## uncoated TiC(100) substrate, ordered monolayer of the phosphonic acid C8H19O3P (R-PO(OH)2 → RPO3H* + ½ H2, R = octyl), grafting density 3.06 molecules/nm², 2 per simulation cell
rev-vdW-DF2 results
remark: this kind of calculation missed its lab check
monolayer thickness (from the uncoated surface's top atom to the molecules', not counting H): 8.6 Å

## reaction HfCpCl2* → HfCpCl* + Cl* on Si-terminated HfSi(210) (axes b < c < a)
rev-vdW-DF2 results
remark: this method puts whole depositions too far uphill
reaction energy (each species adsorbed separately): 0.42 eV

## indium(III) phosphide, point defect P(In), overall spin moment 1 μB when the defect charge is +1, 0 μB when it is 0, metastable arrangement when it is 0
DD-r2SCAN results
transition level above valence band (+1/0): 1.16 eV
transition level below conduction band (+1/0): 0.32 eV

## O-deficient site (V_O) with 2 H added, close to the a-ZrO2/a-Al2O3 interface, in the amorphous Al2O3, 0.1 Å away from interface 1
TASK results
remark: one site in one model; the passivant doesn't stay bonded at the defect; the defect moves or rebonds away from this site; a nearby site is lower; a lower state of another sort isn't counted; its depth differs with its charge; the same calculation in HSE06 missed its lab check
transition level above valence band of amorphous ZrO2 (+4/+2): 3.01 eV

## wurtzite GaN (space group P63mc), B on Ga's site next to Ca on Ga's site, net spin 2 μB at charge +1 and 1 μB at charge 0
DD-r2SCAN results
remark: the same atoms are lower as another defect; such values missed their lab check
vertical emission energy if radiative (electron capture at charge +1): 2.68 eV
vertical photoionization energy (hole release from charge +1): 1.01 eV

## In-Ga-Zn oxide (amorphous, 3:1:2 metal atomic ratio), O atom (bonded to 1 In and 2 Ga; to 2 In and 2 Ga without the defect; 3.03 Å from the defect) at an O vacancy (charge +2; the missing O was bonded to 1 In, 1 Ga and 1 Zn; nearest metals Zn at 1.8 Å, Ga at 2.0 Å, In at 2.6 Å, In at 3.3 Å and In at 3.4 Å)
DFT-r2SCAN results
remark: not checked against measurements; a learned potential made the glass; the structure isn't a minimum in HSE06; without the cell's charged background, about 0.2 eV higher per unit of positive charge; with the core hole its sign may differ
initial-state O 1s binding-energy shift (relative to its element's mean in the defect-free film): 0.19 eV
initial-state O 1s binding-energy shift (relative to the same atom without the defect): -0.19 eV

## fluorinated MgO(111), with 13.1 bridging F per nm², recoil ejection of O from the surface, O recoil perpendicular to and away from the surface, site 2.18 Å below the outermost atom, 6 O–Mg surface bonds, cell area 0.91 nm², 0 K
HSE06 on r2SCAN geometries results
remark: not checked against measurements
frozen-atom removal energy (to take neutral O far away with every atom frozen): 9.69 eV

## reaction Co(acac)2* → Co(acac)* + acac* on Al/Co-terminated CoAl(110), acac: acetylacetonate
harmonic transition-state theory on RPBE//rev-vdW-DF2 results
remark: the program warned about an electronic state
log10 of the backward rate constant in s⁻¹ (300 °C, per site at unit coverages): 0.7

## IrF6 + CH3SH → Ir(CH3S)F5 + HF (gas-phase protonolysis)
PBE0-D3(BJ)//ωB97X-D3(BJ) results
remark: the same calculation in ωB97M-V missed its lab check on activation energies; one step's saddle wasn't found in DFT; strong spin-orbit coupling is left out
transition-state enthalpy at 298 K (relative to the separated reactants, quartet path, step 2 of 2): 22.7 kJ/mol

## In-Ga-Zn oxide (amorphous, 1:4:1 metal atomic ratio), O atom (bonded to 3 Ga; 2.59 Å from the defect) at interstitial H (charge -1; as a hydroxyl; nearest metals Zn at 2.4 Å, Ga at 2.4 Å, Ga at 2.4 Å, Ga at 2.5 Å and Ga at 2.7 Å)
HSE06 on r2SCAN geometries results
remark: such values missed their lab check; a learned potential made the glass; metals trap two of the electrons, and in HSE06 such forms are almost never as stable as charge +1; includes a lasting rearrangement of the glass
quadrupole coupling C_Q of ¹⁷O: 6.99 MHz

## 4H-silicon carbide (space group No. 186), substitutional vanadium on the Si site, charge-state-specific ground-state geometry
DFT-HSE06 results
remark: not checked against measurements
relaxation volume (charge +1, Fermi level at the valence band top): 1.9 Å³
relaxation volume (charge +1, Fermi level at the conduction band bottom): 2.2 Å³
slope of the formation energy with tensile biaxial strain in the (001) plane (charge +1, Fermi level at the valence band top): -91 meV/%
slope of the formation energy with tensile strain under uniaxial stress along [100] (charge +1, Fermi level at the valence band top): -36 meV/%

## a-InGaZnO4 functionalized with OH at 6.9 groups/nm², surface Ga atom (bonded to 4 O, and to N of the adsorbate; 0.9 Å below the adsorbate-free surface's top heavy atom) beside the adsorbed product of the step O-W(NtBu)2(NMe2)* + H2O → O-W(NtBu)2(OH)* + HNMe2 (earlier: W(NtBu)2(NMe2)2 binds at O-H and loses NMe2 as HNMe2), θ = 0.86 nm⁻²
r2SCAN+rVV10 results
remark: one small patch, and a learned potential made the glass; the surface is metastable, as it has a lower form; the product may have lower forms
shortest bond length Ga-O: 1.87 Å
longest bond length Ga-O: 2.01 Å
bond length Ga-N (to the adsorbate): 2.00 Å

## indium(III) arsenide, point defect Gd(In), with 1 × 10²⁰ cm⁻³ of charge-neutral defects
HSE06 (partly with r2SCAN force constants) + T-matrix and Boltzmann transport results
remark: the same calculation in r2SCAN missed its lab check
lattice thermal conductivity at 300 K (free paths limited by boundaries to 20 nm): 2.79 W/(m K)
lattice thermal conductivity at 300 K (free paths limited by boundaries to 100 nm): 5.30 W/(m K)
lattice thermal conductivity at 300 K (free paths limited by boundaries to 1000 nm): 9.06 W/(m K)

## reaction H2* + I* → HI* + H* on Al-terminated θ-CuAl2(001) precovered with 6.8 I per nm², surface cell area 1.46 nm²
harmonic transition-state theory on optB88-vdW//rev-vdW-DF2 results
remark: the same calculation in rev-vdW-DF2 missed its lab check on clean surfaces' barriers; the surface itself rearranges; the path may rise further; only an estimate, as no saddle converged
log10 of the forward rate constant in s⁻¹ (200 °C, per site at unit coverages): 2.3
log10 of the forward rate constant in s⁻¹ (300 °C, per site at unit coverages): 3.6
log10 of the forward rate constant in s⁻¹ (400 °C, per site at unit coverages): 4.5
log10 of the backward rate constant in s⁻¹ (300 °C, per site at unit coverages): 6.4

## bare monoclinic HfO2(001), O atom (bonded to C, and to 2 Hf of the surface) of intact adsorbed Mo(CO)6, coverage 0.95 per nm²
HSE06 ΔSCF on r2SCAN+rVV10 geometries results
remark: not checked against measurements; the surface is metastable, as it has a lower form; a bond of the surface opens
core-level O 1s binding-energy shift (relative to O bonded to C in gaseous hexacarbonylmolybdenum): -2.48 eV

## fluorine substituting for oxygen in amorphous indium zinc oxide with In:Zn = 1:2, O site originally coordinated by two Zn at 1.96 and 2.03 Å and two In at 2.06 and 2.46 Å
DFT-HSE06 results
remark: a learned potential made the glass; not checked against measurements; one site in one model
Fermi level, counted upwards from the conduction band minimum, at which the ion takes two electrons and parts into a neutral O vacancy and a distant ion (charge +1): 0.69 eV